Simulation summary

1. K$_{2}$Na$_{2}$HfTe$_{4}$ (C222): DFT (PBEsol) volume 40.5 Å^3/atom
2. ZnSnN2 (R3m): PBEsol0 computed direct gap E$_{g}$,dir 0.392 eV
3. BAl$_{3}$P$_{3}$As (P3m1): DFT (PBEsol) directional harmonic mean hole mass ⟨1/m$_{h}$*⟩⁻¹ 0.334 m_0, Voigt–Reuss–Hill shear modulus 46.35 GPa, E$_{VRH}$ 118.6 GPa, elastic stiffness coefficient c$_{11}$ 147.4 GPa, elastic stiffness coefficient c$_{12}$ 55.78 GPa
4. HfTaTi$_{2}$N$_{4}$ (Pmm2): DFT (r2SCAN) volume 10.3 Å^3/atom